DFT results

Calculations on O on P's site in Ga4As3P (P-43m) with r2SCAN with HSE06 band edges yield a (−/+) thermodynamic transition level above the valence band edge of 1.02 eV and a (−/+) thermodynamic transition level below the conduction band edge of 0.65 eV. With HSE06, we obtain for Al_Ga-v_Ga in InGaZnO4 (P2/m, no. 10) (ordered mixed crystal) (remark: the host may rearrange around Al_Ga–v_Ga(0); Al_Ga–v_Ga can rearrange into a lower defect) a (2−/0) thermodynamic transition level above the valence band edge of 1.63 eV and a (2−/0) thermodynamic transition level below the conduction band edge of 1.35 eV. With HSE06, we obtain for v_Zn in K4ZnAs2 (R-3m, no. 166) a (+/2+) thermodynamic transition level above the valence band edge of 0.04 eV, a (+/2+) thermodynamic transition level below the conduction band edge of 1.39 eV, a (0/+) thermodynamic transition level above the valence band edge of 0.88 eV and a (0/+) thermodynamic transition level below the conduction band edge of 0.55 eV. With HSE06, we obtain for N_S-Se_S in 2H-MoS2 (remark: N_S–Se_S(-1) has its parts in two layers) a (−/0) thermodynamic transition level above the valence band edge of 0.28 eV and a (−/0) thermodynamic transition level below the conduction band edge of 1.16 eV.